Simulation summary

Fe(TeO3)F in P2_1/c by r2SCAN+U → EFG tensor eigenvalue Vzz for Fe -1.95 ×10²¹ V/m², asymmetry parameter of the electric field gradient at Fe 0.45, EFG tensor eigenvalue Vzz for Te -45.6 ×10²¹ V/m², asymmetry parameter of the electric field gradient at Te 0.22, EFG tensor eigenvalue Vzz for F 5.59 ×10²¹ V/m², asymmetry parameter of the electric field gradient at F 0.81
TiSn4O10 in P-1 by r2SCAN → EFG tensor eigenvalue Vzz for Ti -2.41 ×10²¹ V/m², asymmetry parameter of the electric field gradient at Ti 0.85, abs(CQ) for Ti 14.4 MHz, highest Ti NQR frequency 2.85 MHz
Y7S in Cmcm by r2SCAN → EFG tensor eigenvalue Vzz for S 1.71 ×10²¹ V/m², asymmetry parameter of the electric field gradient at S 0.78, abs(CQ) for S 2.86 MHz, highest S NQR frequency 1.57 MHz
BeSn2Br6 in C2/c by r2SCAN+rVV10 → EFG tensor eigenvalue Vzz for Be 0.12 ×10²¹ V/m², asymmetry parameter of the electric field gradient at Be 0.93, abs(CQ) for Be 0.153 MHz, highest Be NQR frequency 0.087 MHz, EFG tensor eigenvalue Vzz for Sn -14.4 ×10²¹ V/m², asymmetry parameter of the electric field gradient at Sn 0.42
YRh4CuSn2 in R-3m by r2SCAN → EFG tensor eigenvalue Vzz for Sn 6.95 ×10²¹ V/m², asymmetry parameter of the electric field gradient at Sn 0.00
YIr4Ge6 in I-42m by r2SCAN → EFG tensor eigenvalue Vzz for Y 12.5 ×10²¹ V/m², asymmetry parameter of the electric field gradient at Y 0.00
Rb2Pb2Te3 in C2/c by r2SCAN+rVV10 → EFG tensor eigenvalue Vzz for Rb 2.09 ×10²¹ V/m², asymmetry parameter of the electric field gradient at Rb 0.76, abs(CQ) for Rb 6.75 MHz, highest Rb NQR frequency 3.69 MHz, EFG tensor eigenvalue Vzz for Pb -8.66 ×10²¹ V/m², asymmetry parameter of the electric field gradient at Pb 0.09
ScZr3Sn2C2 in P3m1 by r2SCAN → EFG tensor eigenvalue Vzz for Sc 1.51 ×10²¹ V/m², asymmetry parameter of the electric field gradient at Sc 0.00, abs(CQ) for Sc 8.04 MHz, highest Sc NQR frequency 1.72 MHz
C5H6NO3P in Pna2_1 by r2SCAN+rVV10 → EFG tensor eigenvalue Vzz for P -3.49 ×10²¹ V/m², asymmetry parameter of the electric field gradient at P 0.95, EFG tensor eigenvalue Vzz for N -2.99 ×10²¹ V/m², asymmetry parameter of the electric field gradient at N 0.52, abs(CQ) for N 1.48 MHz, highest N NQR frequency 1.30 MHz
C8H16CuIN2 in C222_1 by r2SCAN+rVV10 → EFG tensor eigenvalue Vzz for N -7.36 ×10²¹ V/m², asymmetry parameter of the electric field gradient at N 0.24, abs(CQ) for N 3.64 MHz, highest N NQR frequency 2.94 MHz, EFG tensor eigenvalue Vzz for Cu 12.1 ×10²¹ V/m², asymmetry parameter of the electric field gradient at Cu 0.08
BaSrF4 in I41/amd by r2SCAN → EFG tensor eigenvalue Vzz for Ba 3.03 ×10²¹ V/m², asymmetry parameter of the electric field gradient at Ba 0.00, abs(CQ) for Ba 17.3 MHz, highest Ba NQR frequency 8.63 MHz, EFG tensor eigenvalue Vzz for Sr -0.89 ×10²¹ V/m², asymmetry parameter of the electric field gradient at Sr 0.00
K2Pb2USe6 in C2/m by r2SCAN+rVV10 → EFG tensor eigenvalue Vzz for K -0.90 ×10²¹ V/m², asymmetry parameter of the electric field gradient at K 0.68, abs(CQ) for K 1.31 MHz, highest K NQR frequency 0.704 MHz, EFG tensor eigenvalue Vzz for Pb 4.97 ×10²¹ V/m², asymmetry parameter of the electric field gradient at Pb 0.93